According to PBEsol on HSE06 geometries, the boron–titanium complex (B_Si–Ti_Hf) in hafnon (HfSiO4) (0 charge state, S = 1/2, symmetry close to Cs) (remark: a lower, rearranged state exists) has a total boron spin population of 0.00 electrons, a total hafnium spin population of -0.01 electrons, a total oxygen spin population of 1.05 electrons, a total silicon spin population of 0.00 electrons and a total titanium spin population of -0.04 electrons.
At the r2SCAN on HSE06 geometries level, C on B's site next to O on N's site in BN (F-43m) (charge -1, spin 1/2, about Cs symmetry) shows a total boron spin population of 0.10 electrons, a total carbon spin population of 0.67 electrons, a total nitrogen spin population of 0.17 electrons and a total oxygen spin population of 0.06 electrons.